Computed values

Task: estimate the PBEsol result for Na2TaNbO6 in Pmm2 (1 + 1 superlattice).
Answer: E_form -2.6 eV per atom

Task: estimate the AM05 result for CsKAl2F8 in P-4m2 (1 + 1 superlattice) (remark: doubtful: it includes the strain energy of another functional's geometry).
Answer: E_form -3.2 eV per atom

Task: estimate the PET-OMat-S (machine-learned potential) result for AuRbTe in #51 (remark: doubtful: it relaxed to a cell whose proportions differ from the given one's by over 8%).
Answer: E_form -0.7 eV per atom

Q: What does WC give for BiInCuPd in #156 (remark: doubtful: it includes the strain energy of another functional's geometry)?
A: The E_form is -0.2 eV per atom.

Task: estimate the PBE result for TaHfSr₂O₆ in #123 (1/1 superlattice) (remark: doubtful: it includes the strain energy of another functional's geometry).
Answer: E_form -3.0 eV per atom

Task: estimate the r2SCAN+D4 result for CuPt-ordered In₀.₅Ga₀.₅Sb in #160 (remark: doubtful: it includes the strain energy of another functional's geometry).
Answer: E_form -0.2 eV per atom

Task: estimate the optB88-vdW result for NbMo3 in P4/mmm.
Answer: E_form -0.1 eV per atom

Task: estimate the SevenNet-0 (machine-learned potential) result for Li₄TeSeO₆ in #1 (2/2 superlattice).
Answer: E_form -1.6 eV per atom

Q: What does PBEsol give for NbVTaCN₂ in #38 (2/2 superlattice)?
A: The E_form is -0.9 eV per atom.

Task: estimate the r²SCAN result for Al₄WTi in #216 (remark: doubtful: it includes the strain energy of another functional's geometry).
Answer: E_form -0.1 eV per atom

Q: What does PW91 give for AlGa₂As₂Sb in #44 (remark: doubtful: it includes the strain energy of another functional's geometry)?
A: The E_form is -0.3 eV per atom.

Task: estimate the LDA result for BiYO₂Cl₂ in #11 (4/4 superlattice).
Answer: E_form -2.5 eV per atom

Q: What does r²SCAN give for Al₂Ru₄NbTi in #123 (1/1 superlattice) (remark: doubtful: it includes the strain energy of another functional's geometry)?
A: The E_form is -0.7 eV per atom.

Q: What does r2SCAN+D3(BJ) give for SbNbC₂ in #186?
A: The E_form is 0.6 eV per atom.

Q: What does PBEsol give for GaAlIn₂Sc₂N₆ in #8 (2/2 superlattice) (remark: doubtful: it includes the strain energy of another functional's geometry)?
A: The E_form is -0.9 eV per atom.

Task: estimate the MACE-MPA-0 (machine-learned potential) result for Si₃GeSn₂ in #8.
Answer: E_form 0.1 eV per atom